Simulation summary

compound  case  theory  remark  result
adsorbed RhCl(CO)$_2$ on Rh(211) with preadsorbed B at 10.3 atoms/nm²  simulation cell of 1.07 nm² in the surface plane  RPBE//rev-vdW-DF2  the same calculation in rev-vdW-DF2 missed its lab check on clean surfaces; it may split as it lands  energy of adsorption (negative = exothermic) -2.52 eV
acetylacetone (enol) adsorbed on fluorinated α-Al2O3(0001), with 5.1 terminal F and 5.1 bridging F per nm²  0.73 intact molecules per nm²  rev-vdW-DF2//r²SCAN+rVV10  not checked against measurements; a bond of the surface opens  adsorption energy, defined as E(adsorbate/surface) − E(surface) − E(free adsorbate) -1.53 eV
Me3SiNMe2/bare NiO(100)  0.73 intact molecules per nm²  HSE06-D3//r²SCAN+rVV10  not checked against measurements; no Hubbard U  adsorption energy, defined as E(adsorbate/surface) − E(surface) − E(free adsorbate) -1.30 eV
CoCp(CO)2 adsorbed on Co/Si-terminated CoSi(100) precovered with 1.9 (Cp) per nm²  simulation cell of 1.56 nm² in the surface plane  RPBE//rev-vdW-DF2  the same calculation in rev-vdW-DF2 missed its lab check on clean surfaces; an adsorbed state may be short-lived  energy of adsorption (negative = exothermic) -0.07 eV; adsorption energy relative to that on the clean surface (positive = destabilized) 0.72 eV